Within DFT-r2SCAN, Ta6NbRh in #38 is found to have an electronic density of states at the Fermi level N(E_F) of 0.70 per eV per atom. Ba2ZnSn3 in #69 was studied in DFT-r2SCAN, where its electronic density of states at the Fermi level N(E_F) equals 0.45 per eV per atom. NaAg2Br4 in #74 was studied in r2SCAN+rVV10, where its electronic density of states at the Fermi level N(E_F) equals 0.58 per eV per atom. Sb2Se in P2/m was studied in r2SCAN+rVV10, where its electronic density of states at the Fermi level N(E_F) equals 0.36 per eV per atom. La2NiN3 in #71 was studied in DFT-r2SCAN, where its electronic density of states at the Fermi level N(E_F) equals 0.23 per eV per atom. Within DFT-r2SCAN, Ca3Ag3SiP2 in #189 is found to have an electronic density of states at the Fermi level N(E_F) of 0.23 per eV per atom. Sr2Mg3ZnGe4 in P-4m2 was studied in DFT-r2SCAN, where its electronic density of states at the Fermi level N(E_F) equals 0.19 per eV per atom. Within DFT-r2SCAN, Ta2GaSb3 in P-4m2 is found to have an electronic density of states at the Fermi level N(E_F) of 0.30 per eV per atom. Hf2Zr8MnSb5 in #97 was studied in DFT-r2SCAN, where its electronic density of states at the Fermi level N(E_F) equals 0.68 per eV per atom. Tb3NiSi2 in Pnma was studied in DFT-r2SCAN, where its electronic density of states at the Fermi level N(E_F) equals 0.39 per eV per atom. CeNi2Al3 in #191 was studied in DFT-r2SCAN, where its electronic density of states at the Fermi level N(E_F) equals 0.66 per eV per atom. Within DFT-r2SCAN, LaNi2Zn5 in #71 is found to have an electronic density of states at the Fermi level N(E_F) of 0.52 per eV per atom. La2MgCoZn in #123 was studied in DFT-r2SCAN, where its electronic density of states at the Fermi level N(E_F) equals 0.84 per eV per atom. Within DFT-r2SCAN, VMo8 in #139 is found to have an electronic density of states at the Fermi level N(E_F) of 0.46 per eV per atom. Within DFT-r2SCAN, Cu2InF8 in #97 is found to have an electronic density of states at the Fermi level N(E_F) of 0.42 per eV per atom. Zn4Ga3 in Immm was studied in DFT-r2SCAN, where its electronic density of states at the Fermi level N(E_F) equals 0.31 per eV per atom. Ti2Sb in #139 was studied in DFT-r2SCAN, where its electronic density of states at the Fermi level N(E_F) equals 0.74 per eV per atom. Li3CaZn8 in #156 was studied in DFT-r2SCAN, where its electronic density of states at the Fermi level N(E_F) equals 0.33 per eV per atom. Within DFT-r2SCAN, Y2AlGe2 in #127 is found to have an electronic density of states at the Fermi level N(E_F) of 0.38 per eV per atom. Ti4PdAl5 in #123 was studied in DFT-r2SCAN, where its electronic density of states at the Fermi level N(E_F) equals 0.64 per eV per atom. Within DFT-r2SCAN, CaCu5-type LaCu5 is found to have an electronic density of states at the Fermi level N(E_F) of 0.61 per eV per atom. Ca4Ni3Ga in #25 was studied in DFT-r2SCAN, where its electronic density of states at the Fermi level N(E_F) equals 0.60 per eV per atom. Within DFT-r2SCAN, LaPdSbH in P3m1 is found to have an electronic density of states at the Fermi level N(E_F) of 0.21 per eV per atom. SrRh6Sb3As in #187 was studied in DFT-r2SCAN, where its electronic density of states at the Fermi level N(E_F) equals 0.57 per eV per atom. Cu2Cr3SnS8 in #166 was studied in DFT-r2SCAN, where its electronic density of states at the Fermi level N(E_F) equals 0.38 per eV per atom. Cr2CoB2 in #65 was studied in DFT-r2SCAN, where its electronic density of states at the Fermi level N(E_F) equals 0.43 per eV per atom. La5Ga4Al in P4/mmm was studied in DFT-r2SCAN, where its electronic density of states at the Fermi level N(E_F) equals 0.39 per eV per atom. Within DFT-r2SCAN, Y3Al2 in #127 is found to have an electronic density of states at the Fermi level N(E_F) of 0.79 per eV per atom. Within DFT-r2SCAN, CaLaSn6 in #123 is found to have an electronic density of states at the Fermi level N(E_F) of 0.44 per eV per atom. Ta2MoSi2 in #127 was studied in DFT-r2SCAN, where its electronic density of states at the Fermi level N(E_F) equals 0.51 per eV per atom. Within DFT-r2SCAN, Ba3Pt4Ge4 in #71 is found to have an electronic density of states at the Fermi level N(E_F) of 0.50 per eV per atom. NiCu6Au12 in R-3 was studied in DFT-r2SCAN, where its electronic density of states at the Fermi level N(E_F) equals 0.33 per eV per atom.